First-principles data

At the DFT-r2SCAN level, a neutral Fe vacancy in L12 Fe3Ni (space group Pm-3m) (32-atom cell, Ni-rich) shows an E_form of 1.46 eV.
At the DFT-r2SCAN level, a neutral In self-interstitial in In5NP4 (space group Cm) (30-atom cell, from the pure elements) (remark: doubtful: a reported test of magnetic order or of stability may not show what is said of it) shows an E_form of 0.67 eV.